Calculated properties

CsRb(SH)(SeH) (P4); r2SCAN+rVV10; net magnetization 0.00 Bohr magnetons per atom
MnCr2O8 (P-3); r2SCAN+U+rVV10 (remark: the magnetic order is undecided); net magnetization 0.27 Bohr magnetons per atom
TlAuTe2 (Cmcm); HSE06 hybrid DFT; net magnetization 0.00 Bohr magnetons per atom
Ba2La2As3 (R-3m); r2SCAN+rVV10 (remark: the magnetic order is undecided); net magnetization 0.13 Bohr magnetons per atom
BaTi30Mo6N39 (P-31m); r2SCAN meta-GGA; net magnetization 0.00 Bohr magnetons per atom
ScCoGe (I4/mmm); r2SCAN meta-GGA (remark: the magnetic order is undecided); net magnetization 0.25 Bohr magnetons per atom
K8Ba7Nb8TeS32 (P1); r2SCAN meta-GGA; net magnetization 0.00 Bohr magnetons per atom
Lu6Y4Te15 (C2/m); r2SCAN+D4; net magnetization 0.00 Bohr magnetons per atom
NaSrSiTe (P-4); r2SCAN+rVV10; net magnetization 0.00 Bohr magnetons per atom
Ba24ThZr2RuO32 (P4/mmm); r2SCAN meta-GGA; net magnetization 0.07 Bohr magnetons per atom
CsCuBeTe2 (Pbcm); r2SCAN+rVV10; net magnetization 0.00 Bohr magnetons per atom
Nb5Tl2Te2 (P4/mmm); r2SCAN+rVV10; net magnetization 0.00 Bohr magnetons per atom
Y10Pt5Sn (P4/nbm); r2SCAN meta-GGA (remark: the magnetic order is undecided); net magnetization 0.06 Bohr magnetons per atom
La6Zn2O6Te2Se3 (I-4m2); r2SCAN meta-GGA; net magnetization 0.00 Bohr magnetons per atom
Tl2WO6 (Pbcn); r2SCAN meta-GGA; net magnetization 0.00 Bohr magnetons per atom
NaSrTiTaN4 (P4/nmm); r2SCAN meta-GGA; net magnetization 0.00 Bohr magnetons per atom
ZrCl2 (P-1); r2SCAN+rVV10; net magnetization 0.00 Bohr magnetons per atom
SrCa5Ge2Se4S4 (Cm); r2SCAN+rVV10; net magnetization 0.00 Bohr magnetons per atom
Mg3Pt5B2 (P4/mbm); r2SCAN meta-GGA; net magnetization 0.00 Bohr magnetons per atom
HfTiIn5 (Cmmm); r2SCAN meta-GGA; net magnetization 0.00 Bohr magnetons per atom
Li3LaPt2In2 (R-3m); r2SCAN meta-GGA; net magnetization 0.00 Bohr magnetons per atom
CuNbMo2Se6 (Cmc21); r2SCAN+rVV10; net magnetization 0.00 Bohr magnetons per atom
CsSrRu4As4 (P4/mmm); DFT (PBEsol); net magnetization 0.00 Bohr magnetons per atom
Si19C20 (P31m); r2SCAN meta-GGA; net magnetization 0.00 Bohr magnetons per atom
TaSi2AsP3 (Pnma); r2SCAN meta-GGA; net magnetization 0.00 Bohr magnetons per atom
LuTiN2 (R-3m); r2SCAN meta-GGA; net magnetization 0.00 Bohr magnetons per atom
K3Mn2H2Cl5 (Immm); r2SCAN+rVV10; net magnetization 0.00 Bohr magnetons per atom
Ca9W2O9 (I4/mmm); r2SCAN meta-GGA; net magnetization 0.00 Bohr magnetons per atom
Mn2Ti2F15 (C2); r2SCAN+U+rVV10 (remark: the magnetic order is undecided); net magnetization 0.37 Bohr magnetons per atom
Cs2SiF6 (Fm-3m); r2SCAN meta-GGA; net magnetization 0.00 Bohr magnetons per atom
TlAl7Cr7GeSb8O48 (C2); r2SCAN+U (remark: the magnetic order is undecided); net magnetization 0.19 Bohr magnetons per atom
Tl2TiO5 (C2/m); HSE06 hybrid DFT; net magnetization 0.00 Bohr magnetons per atom